DFT results

Within r²SCAN+rVV10, an electron trapped by its own lattice distortion in PdGeS3 (C2/m) (remark: no self-trapped carrier was found) is found to have a trapping energy of 0.00 eV. Within r²SCAN, a DyAu3Al7(0001) slab (R-3c) (outermost layer half a plane of Dy, subsurface 3 Al) is found to have an average surface stress (fxx + fyy)/2 (positive in tension) of 1.2 N/m. Within r²SCAN, the neutral point defect Va(Eu) in EuPt2Si2 (P4/nmm) (Eu-rich growth conditions) is found to have an energy of formation of 4.1 eV. a Mg(H2SO4)2(HSO4)2(001) slab (P21/c) (outermost layer O, subsurface H (out of HO2), 2 O (out of HO2), H (out of HO), O, half a plane of S, O (out of HO), O, H (out of HO2), 2 O (out of HO2) and Mg, from the bulk band edges) was studied in HSE, where its electron affinity (EA) equals 1.9 eV. Within r²SCAN+rVV10, the (100) surface of Sr2BiGeS5 (Cmc21) (ending in Sr2BiGeS5 over Sr2BiGeS5) is found to have a vacuum work function of 4.6 eV. The point defect As(Si) in BaSi(PO4)2 (C2/m) was studied in r²SCAN with HSE06 band edges, where its unpaired electron number in the q = +1 state equals 0.00, its unpaired electron number in the q = 0 state equals 1, its unpaired electron number in the q = -1 state equals 0.00, its unpaired electron number in the q = -2 state equals 1 and its unpaired electron number in the q = -3 state equals 0.00. a Zn3Mo2O9(100) slab (P21/m) (outermost layer O, subsurface Mo, from the bulk band edges) was studied in r²SCAN, where its electron affinity (EA) equals 4.5 eV. Within r²SCAN, a RuSeS(111) slab (P213) (outermost layer 3 S, subsurface Se, from the bulk band edges) is found to have an electron affinity (EA) of 5.6 eV. The point defect Va(As) in CaGa2As2 (R-3m) (at the chemical potential limit most favorable to the defect) was studied in r²SCAN with HSE06 band edges, where its formation energy in the -3 charge state with the Fermi level at the valence band maximum equals 2.19 eV. a BaCe(CO3)2F(10-14) slab (R-3m) (outermost layer O, subsurface 2 O (out of CO2), half a plane of C, C (out of CO2), 2 O, F and O) was studied in r²SCAN+U, where its surface formation energy equals 0.6 J/m2. Within r²SCAN with HSE06 band edges, the point defect H(i) in tetragonal Sr2ZnMoO6 (at the chemical potential limit most favorable to the defect) (remark: further charges may be stable) is found to have a ΔHf (EF = E_VBM + Eg/2) of -0.02 eV. A statistically disordered mixed crystal of Gd2Ti0.5Ru1.5O7 (Fd-3m) was studied in HSE, where its calculated VBM–CBM gap equals 1.7 eV.